Calculated properties

InGaZnO4 (R3m) with Mn on 11.1% of the In sites (1.4×10²¹ cm⁻³), crystal with Ga and Zn in separate layers, periodic array of neutral dopants, at the undoped r2SCAN lattice, site symmetry m
functional: DFT (r2SCAN)
remark: not checked against measurements; the cell's shape limits the site symmetry
avg. NN bond length at the Mn atom: 2.083 Å
minimum nearest-neighbour distance of Mn: 2.001 Å
longest bond distance from Mn to its first coordination shell: 2.245 Å
Mn off-center displacement: 0.01 Å
⟨d_NN⟩ of the replaced atom in the pure host: 2.188 Å